DFT results

## CsKF2 [P4/mmm]
DFT (PBEsol) results
mean electronic dielectric constant ε_∞: 2.228
mean long-wavelength refractive index: 1.493
birefringence Δn (n_e − n_o): -0.003
wavenumber of the lowest-lying optical phonon at the Brillouin zone centre (negative if imaginary): 11.41 1/cm

## AlGa3N4 [P3m1], uniaxially strained by +0.8% along [0001]
PBEsol+D3 results
volume: 11 Å³/atom

## Ni3PtFe8 [P-3m1], uniaxially strained by +1.5% along [0001]
DFT (PBEsol) results
unit-cell edge length a: 2.534 Å
unit-cell edge length c: 25.20 Å
density ρ: 9.691 g/cm^3
nearest-neighbor distance averaged over all atoms: 2.506 Å
shortest Fe nearest-neighbour distance: 2.497 Å
longest Fe bond length in the first coordination shell: 2.703 Å

## CuLuNBr [P3m1], in the unit cell of LuCuNI
GW (G0W0 from PBE) results
remark: doubtful
calculated min. direct gap: 2.416 eV

## Zr2SrBaO6 [Pmm2]
DFT (PBEsol) results
Hill-averaged shear modulus G_H: 81.01 GPa
Young's modulus (Voigt–Reuss–Hill average): 206.8 GPa
Poisson's ratio (Voigt–Reuss–Hill average): 0.277
longitudinal wave velocity of the polycrystalline aggregate: 6.717 km/s
polycrystalline shear wave velocity: 3.733 km/s

## NaLaTi2O6 [P4/mmm], +1% biaxial strain in the (110) plane
PET-OMat-S+D3(BJ) (machine-learned potential) results
elastic strain energy: 2.480 meV atom⁻¹
half-trace of the in-plane stress tensor (compression negative): 3.350 GPa

## TaBiSr2O6 [Pmm2]
TPSS results
remark: doubtful
directional harmonic mean hole mass ⟨1/m_h*⟩⁻¹: 1.131 mₑ

## Mg7ZnSe8 [Cmmm]
DFT (PBEsol) results
remark: doubtful
mean electronic dielectric constant ε_∞: 7.284
mean long-wavelength refractive index: 2.699

## 1T-hafnium(IV) sulfide [P-3m1], uniaxially strained by +1% along [1-100]
r2SCAN+D3(BJ)-ATM results
static k value: 25
experimental value: unstrained HfS2 (CdI2 type, P-3m1): static permittivity 23.1 (in the basal plane, 298 K, from oscillator fit to reflectance, infrared reflectance)

## Pb3SSeTe [P3m1]
DFT (r2SCAN) results
remark: doubtful
directional harmonic mean hole mass ⟨1/m_h*⟩⁻¹: 0.139 mₑ

## Sn2BiKO6 [Fm-3m]
LAK results
electron effective mass: 0.31 mₑ

## GeHfO4 [P-3m1], 38% unlike-species pairs, P3m1 ordering
r2SCAN+rVV10 results
E_f: -2.5 eV/atom

## WMoTe4 [P-6m2], -3% biaxial strain in the (0001) plane
PBE0@PBE results
calculated min. direct gap: 2.162 eV

## PtFe2CrTi4 [R3m]
DFT (r2SCAN) results
remark: doubtful: it includes the strain energy of another functional's geometry
E_f: -0.4 eV/atom

## Al7PAs6 [R3m], -1.2% uniaxial strain along [0001]
DFT (PBE) results
average Poisson strain: 0.246 %

## Zr2HfSe6 [P-3m1]
DFT (PBE) results
remark: doubtful
electronic density of states near the Fermi level (within about 0.2 eV): 0.252 states/eV per atom